a-InGaZnO (In:Ga:Zn = 1:1:4), O atom (bonded to 1 Ga and 2 Zn; 3.26 Å from the defect) at an O vacancy (charge +2; the missing O was bonded to 1 In and 2 Zn; nearest metals Zn at 1.9 Å, Zn at 2.2 Å, Zn at 2.6 Å, In at 3.0 Å and In at 3.4 Å); LAK on r²SCAN geometries (remark: such values missed their lab check; a learned potential made the glass); oxygen-17 quadrupolar coupling C_Q 3.53 MHz
a-InGaZnO (In:Ga:Zn = 2:1:1), O atom (bonded to 1 In, 1 Ga and 1 Zn; 3.72 Å from the defect) at an O vacancy (charge 0; the missing O was bonded to 3 In and 1 Zn; nearest metals In at 1.8 Å, Zn at 2.1 Å, In at 2.3 Å, In at 2.3 Å and Ga at 3.3 Å); DFT-r2SCAN (remark: such values missed their lab check; a learned potential made the glass); oxygen-17 quadrupolar coupling C_Q 4.84 MHz; asymmetry parameter η of the electric field gradient tensor 0.88
Ga-Zn-O in the amorphous phase (Ga:Zn at. ratio 1:1), O atom (bonded to 2 Ga and 1 Zn at 1.83 to 1.93 Å), undefected host, quenched structure no. 3; HSE06 on r²SCAN geometries (remark: such values missed their lab check; a learned potential made the glass); oxygen-17 quadrupolar coupling C_Q 6.30 MHz
a-InGaZnO (In:Ga:Zn = 2:3:1), O atom (bonded to 3 Ga; 2.57 Å from the defect) at an O vacancy holding one H (charge -1; as H on metal; the missing O was bonded to 2 In and 2 Ga; nearest metals In at 1.6 Å, In at 2.1 Å, Ga at 2.2 Å, Ga at 2.3 Å and Zn at 3.4 Å); LAK on r²SCAN geometries (remark: such values missed their lab check; a learned potential made the glass; metals trap two of the electrons, and in HSE06 such forms are almost never as stable as charge +1); oxygen-17 quadrupolar coupling C_Q 4.10 MHz
Ga-Zn-O in the amorphous phase (Ga:Zn at. ratio 1:2), O atom (bonded to 1 Ga and 3 Zn; 2.83 Å from the defect) at an O vacancy with one H 3.9 Å away (charge -1; as H on metal; the missing O was bonded to 1 Ga and 3 Zn; the metals nearest to the vacant site are Zn at 1.5 Å, Zn at 1.6 Å, Zn at 1.8 Å, Zn at 2.0 Å and Zn at 3.3 Å); LAK on r²SCAN geometries (remark: such values missed their lab check; a learned potential made the glass; metals trap two of the electrons, and in HSE06 such forms are almost never as stable as charge +1); oxygen-17 quadrupolar coupling C_Q -1.48 MHz
In-Ga-O in the amorphous phase (In:Ga at. ratio 3:1), O atom (bonded to 3 In; 3.67 Å from the defect) at an O vacancy holding one H (charge -1; as H on metal; the missing O was bonded to 3 In and 1 Ga; nearest metals Ga at 1.7 Å, In at 1.9 Å, In at 2.4 Å, In at 2.5 Å and In at 3.6 Å); HSE06 on r²SCAN geometries (remark: such values missed their lab check; a learned potential made the glass; it may ionize in a larger cell; metals trap two of the electrons, and in HSE06 such forms are almost never as stable as charge +1); oxygen-17 quadrupolar coupling C_Q 4.27 MHz
In-Zn-O in the amorphous phase (In:Zn at. ratio 1:5), O atom (bonded to 4 Zn at 1.95 to 2.05 Å), undefected host, quenched structure no. 5; HSE06 on r²SCAN geometries (remark: such values missed their lab check; a learned potential made the glass); oxygen-17 quadrupolar coupling C_Q -2.06 MHz
amorphous In-Ga oxide (In:Ga = 1:2), O atom (bonded to 1 In and 2 Ga; 2.24 Å from the defect) at an O vacancy holding one H (charge -1; as H on metal; the missing O was bonded to 3 Ga; nearest metals Ga at 1.6 Å, In at 2.2 Å, Ga at 2.3 Å, Ga at 2.9 Å and Ga at 3.4 Å); LAK on r²SCAN geometries (remark: such values missed their lab check; a learned potential made the glass; metals trap two of the electrons, and in HSE06 such forms are almost never as stable as charge +1); oxygen-17 quadrupolar coupling C_Q 6.20 MHz
In-Ga-O in the amorphous phase (In:Ga at. ratio 1:1), O atom (bonded to 3 In and 1 Ga at 2.09 to 2.51 Å), undefected host, quenched structure no. 8; HSE06 on r²SCAN geometries (remark: such values missed their lab check; a learned potential made the glass); oxygen-17 quadrupolar coupling C_Q -3.83 MHz
a-InGaZnO (In:Ga:Zn = 5:1:6), O atom (bonded to 1 In and 3 Zn; 3.18 Å from the defect) at interstitial H (charge -1; as a hydroxyl; nearest metals Zn at 2.5 Å, Zn at 2.6 Å, Ga at 2.7 Å, In at 2.7 Å and In at 2.8 Å); HSE06 on r²SCAN geometries (remark: such values missed their lab check; a learned potential made the glass; it may ionize in a larger cell; metals trap two of the electrons, and in HSE06 such forms are almost never as stable as charge +1; includes a lasting rearrangement of the glass); oxygen-17 quadrupolar coupling C_Q -3.20 MHz
Ga-Zn-O in the amorphous phase (Ga:Zn at. ratio 5:1), O atom (bonded to 3 Ga at 1.82 to 1.93 Å) (the higher in coupling of 2 such), undefected host, quenched structure no. 3; HSE06 on r²SCAN geometries (remark: such values missed their lab check; a learned potential made the glass); oxygen-17 quadrupolar coupling C_Q 5.92 MHz
a-InGaZnO (In:Ga:Zn = 1:4:1), O atom (bonded to 3 Ga and 1 Zn; to 3 Ga without the defect; 2.62 Å from the defect) at interstitial H (charge -1; as H on metal; nearest metals Ga at 1.6 Å, Zn at 2.7 Å, Ga at 3.1 Å, Ga at 3.2 Å and Zn at 3.3 Å); DFT-r2SCAN (remark: such values missed their lab check; a learned potential made the glass; usually not the lowest form at this charge); oxygen-17 quadrupolar coupling C_Q -3.18 MHz; asymmetry parameter η of the electric field gradient tensor 0.80
amorphous In-Ga-Zn oxide (In:Ga:Zn = 3:1:1), O atom (bonded to 2 Ga and 1 Zn; 2.88 Å from the defect) at an O vacancy with one H 2.2 Å away (charge -1; as H on metal; the missing O was bonded to 4 In; the metals nearest to the vacant site are In at 1.8 Å, In at 2.0 Å, In at 2.4 Å, In at 2.6 Å and In at 3.7 Å); DFT-r2SCAN (remark: such values missed their lab check; a learned potential made the glass; it may ionize in a larger cell; metals trap two of the electrons, and in HSE06 such forms are almost never as stable as charge +1); oxygen-17 quadrupolar coupling C_Q 4.20 MHz; asymmetry parameter η of the electric field gradient tensor 0.53
In-Ga-O in the amorphous phase (In:Ga at. ratio 1:5), O atom (bonded to 3 Ga; 3.10 Å from the defect) at an O vacancy holding one H (charge -1; as H on metal; the missing O was bonded to 3 Ga; nearest metals Ga at 1.6 Å, Ga at 1.8 Å, Ga at 2.5 Å, Ga at 3.4 Å and Ga at 3.6 Å); DFT-r2SCAN (remark: such values missed their lab check; a learned potential made the glass; metals trap two of the electrons, and in HSE06 such forms are almost never as stable as charge +1); oxygen-17 quadrupolar coupling C_Q 6.10 MHz; asymmetry parameter η of the electric field gradient tensor 0.30
In-Zn-O in the amorphous phase (In:Zn at. ratio 5:1), O atom (bonded to 4 In; 3.08 Å from the defect) at an O vacancy holding one H (charge +1; as H on metal; the missing O was bonded to 3 In and 1 Zn; nearest metals In at 1.8 Å, In at 2.0 Å, Zn at 2.2 Å, In at 2.4 Å and In at 3.4 Å); DFT-r2SCAN (remark: such values missed their lab check; a learned potential made the glass; includes a lasting rearrangement of the glass; the sign means little, as η is near 1); oxygen-17 quadrupolar coupling C_Q 1.90 MHz; asymmetry parameter η of the electric field gradient tensor 0.94
amorphous Ga2O3, O atom (bonded to 3 Ga at 1.87 to 1.96 Å), defect-free, quenched sample 5; DFT-r2SCAN (remark: such values missed their lab check; a learned potential made the glass); oxygen-17 quadrupolar coupling C_Q 5.21 MHz; asymmetry parameter η of the electric field gradient tensor 0.84
InGaZnO4 (amorphous), O atom (bonded to 3 In; 2.95 Å from the defect) at interstitial H (charge -1; as H on metal; nearest metals Zn at 1.6 Å, In at 1.9 Å, Zn at 2.5 Å, Ga at 3.5 Å and Ga at 3.5 Å); HSE06 on r²SCAN geometries (remark: such values missed their lab check; a learned potential made the glass; usually not the lowest form at this charge); oxygen-17 quadrupolar coupling C_Q 5.89 MHz
a-InGaZnO (In:Ga:Zn = 10:1:1), O atom (bonded to 2 In and 1 Zn; to 3 In and 1 Zn without the defect; 3.04 Å from the defect) at an O vacancy holding two H (charge 0; as two H on metals; the missing O was bonded to 3 In and 1 Ga; nearest metals Ga at 1.8 Å, In at 2.3 Å, In at 2.4 Å, In at 2.5 Å and In at 3.6 Å); LAK on r²SCAN geometries (remark: such values missed their lab check; a learned potential made the glass; includes a lasting rearrangement of the glass); oxygen-17 quadrupolar coupling C_Q 1.50 MHz
In-Zn-O in the amorphous phase (In:Zn at. ratio 1:3), O atom (bonded to 2 In and 2 Zn; to 1 In and 2 Zn without the defect; 3.82 Å from the defect) at an O vacancy holding one H (charge -1; as H on metal; the missing O was bonded to 3 In and 1 Zn; nearest metals Zn at 1.8 Å, In at 1.9 Å, Zn at 2.0 Å, In at 2.8 Å and In at 3.7 Å); HSE06 on r²SCAN geometries (remark: such values missed their lab check; a learned potential made the glass; it may ionize in a larger cell; metals trap two of the electrons, and in HSE06 such forms are almost never as stable as charge +1; includes a lasting rearrangement of the glass); oxygen-17 quadrupolar coupling C_Q 1.80 MHz
amorphous In-Ga-Zn oxide (In:Ga:Zn = 5:1:3), O atom (bonded to 3 In; 2.64 Å from the defect) at an O vacancy (charge +2; the missing O was bonded to 2 In and 2 Zn; nearest metals In at 2.1 Å, Zn at 2.4 Å, In at 2.5 Å, Zn at 2.7 Å and Zn at 2.9 Å); DFT-r2SCAN (remark: such values missed their lab check; a learned potential made the glass; includes a lasting rearrangement of the glass); oxygen-17 quadrupolar coupling C_Q 4.59 MHz; asymmetry parameter η of the electric field gradient tensor 0.19
a-InGaZnO (In:Ga:Zn = 1:3:6), O atom (bonded to 1 In, 1 Ga and 2 Zn; to 1 In, 1 Ga and 1 Zn without the defect; 3.65 Å from the defect) at an O vacancy with one H 3.6 Å away (charge -1; as H on metal; the missing O was bonded to 4 Zn; the metals nearest to the vacant site are Zn at 1.6 Å, In at 1.6 Å, Zn at 1.9 Å, Zn at 3.3 Å and Zn at 3.5 Å); LAK on r²SCAN geometries (remark: such values missed their lab check; a learned potential made the glass; metals trap two of the electrons, and in HSE06 such forms are almost never as stable as charge +1); oxygen-17 quadrupolar coupling C_Q 2.65 MHz
amorphous In-Ga-Zn oxide (In:Ga:Zn = 2:1:3), O atom (bonded to 2 In, 1 Ga and 1 Zn; 3.38 Å from the defect) at interstitial H (charge +1; as a hydroxyl; nearest metals Ga at 2.4 Å, Zn at 2.6 Å, Zn at 2.7 Å, In at 2.7 Å and Ga at 3.0 Å); LAK on r²SCAN geometries (remark: such values missed their lab check; a learned potential made the glass); oxygen-17 quadrupolar coupling C_Q 2.67 MHz
amorphous In-Ga-Zn oxide (In:Ga:Zn = 1:3:2), O atom (bonded to 3 Ga; 2.71 Å from the defect) at an O vacancy with one H 3.9 Å away (charge -1; as H on metal; the missing O was bonded to 2 Ga and 1 Zn; the metals nearest to the vacant site are Zn at 1.2 Å, Ga at 1.8 Å, Ga at 2.2 Å, Zn at 3.1 Å and Zn at 3.6 Å); DFT-r2SCAN (remark: such values missed their lab check; a learned potential made the glass; metals trap two of the electrons, and in HSE06 such forms are almost never as stable as charge +1; includes a lasting rearrangement of the glass); oxygen-17 quadrupolar coupling C_Q 5.61 MHz; asymmetry parameter η of the electric field gradient tensor 0.33
amorphous In2O3, O atom (neighbours In at 2.10 Å (which has 6 O), In at 2.15 Å (6 O), In at 2.18 Å (5 O), In at 2.45 Å (6 O); 2.57 Å from the defect) at interstitial H (charge -1; as H on metal; nearest metals In at 1.9 Å, In at 2.0 Å, In at 2.8 Å, In at 3.3 Å and In at 3.6 Å); HSE06 on r²SCAN geometries (remark: such values missed their lab check; a learned potential made the glass; usually not the lowest form at this charge); oxygen-17 quadrupolar coupling C_Q 3.42 MHz; asymmetry parameter η of the electric field gradient tensor 0.71